[r2SCAN+rVV10] Ba₂Ca₃Sb₄ (space group P2₁/c): C11 = 63.9 GPa, C12 = 23.8 GPa, C13 = 24.5 GPa, C22 = 59.7 GPa, C23 = 18.0 GPa, C33 = 68.7 GPa
[r²SCAN] TaFeP (space group Pnma): C11 = 486 GPa, C12 = 206 GPa, C13 = 165 GPa, C22 = 444 GPa, C23 = 205 GPa, C33 = 483 GPa
[r2SCAN+rVV10] C₁₈H₁₄N₂O₄ (space group P1̄): C44 = 20.3 GPa, C55 = 13.3 GPa, C66 = 26.7 GPa, C14 = -10.6 GPa, C15 = 2.3 GPa, C16 = -8.6 GPa
[r²SCAN] Ba₂SmNbO₆ (space group Fm3̄m): C11 = 295 GPa, C12 = 70.0 GPa, C44 = 55.7 GPa
[r2SCAN+rVV10] CuC₃N₇H₄ (space group P1̄): C11 = 42.0 GPa, C12 = 10.7 GPa, C13 = 15.6 GPa, C22 = 23.3 GPa, C23 = 9.5 GPa, C33 = 55.1 GPa
[r2SCAN+rVV10] MnTe₅ (space group Cmmm) (remark: elastically unstable): C44 = -1.8 GPa, C55 = 9.0 GPa, C66 = 22.0 GPa
[r²SCAN] Sc₄GeSbSe₂ (space group P2/m): C46 = 14.1 GPa
[r²SCAN] Li₄As₂O₇ (space group P1̄): C44 = 29.7 GPa, C55 = 35.6 GPa, C66 = 26.8 GPa, C14 = 1.2 GPa, C15 = -3.5 GPa, C16 = -8.0 GPa
[r2SCAN+rVV10] C₅H₁₁Cl₂O₃V (space group P1̄): C45 = 1.7 GPa, C46 = 1.3 GPa, C56 = -1.0 GPa
[r2SCAN+rVV10] CsBiGeS₄ (space group P2₁/c): C11 = 54.3 GPa, C12 = 6.4 GPa, C13 = 9.2 GPa, C22 = 47.8 GPa, C23 = 7.1 GPa, C33 = 42.0 GPa
[r²SCAN] SnGeF₆ (space group Fm3̄m): C11 = 131 GPa, C12 = 22.0 GPa, C44 = 4.2 GPa
[r2SCAN+rVV10] NaBi (space group P4/mmm): C11 = 73.2 GPa, C12 = 22.4 GPa, C13 = 15.7 GPa, C33 = 56.5 GPa, C44 = 12.4 GPa, C66 = 10.0 GPa